DFT results

Within r2SCAN+rVV10, RbScSnBr6 (space group P312, No. 149) is found to have an energy of formation of -1.57 eV/atom.
C14H21NO2S (space group P1) was studied in r2SCAN+rVV10, where its energy of formation equals -0.19 eV/atom.
ScZrRu2 (space group Fm-3m, No. 225) was studied in r2SCAN, where its energy of formation equals -0.71 eV/atom.
MgMnV4O12 (space group C2) was studied in r2SCAN+U, where its energy of formation equals -2.44 eV/atom.
Sr2AgSn8 (space group P4/mmm, No. 123) was studied in r2SCAN, where its energy of formation equals -0.20 eV/atom.
Rb2NpI5Cl (space group I4mm) was studied in r2SCAN+U, where its energy of formation equals -1.55 eV/atom.
Ca2Ni6BP (space group R-3m, No. 166) was studied in r2SCAN, where its energy of formation equals -0.41 eV/atom.
Au2Zn4Ga (space group C2/m, No. 12) was studied in r2SCAN, where its energy of formation equals -0.14 eV/atom.
C14H12CdN6O2S2 (space group P21/c) was studied in r2SCAN+rVV10, where its energy of formation equals -0.15 eV/atom.
Na3Sr2WO6 (space group C2/m, No. 12) was studied in r2SCAN+U, where its energy of formation equals -2.38 eV/atom.
Li2BaIrCl8 (space group P-1, No. 2) was studied in r2SCAN+rVV10, where its energy of formation equals -1.70 eV/atom.
Within r2SCAN+rVV10, Sr2BiF (space group Cmce, No. 64) is found to have an energy of formation of -2.23 eV/atom.